First-principles data

ZB indium(III) phosphide, O-Si pair (O_P–Si_In), charge 0, Cs symmetry, local vibrational mode: the 2nd highest of 8, an asymmetric P-Si-P stretch
functional: PBEsol at r²SCAN's lattice
ω_harm (64-site cell, 1 k-point): 430 cm-1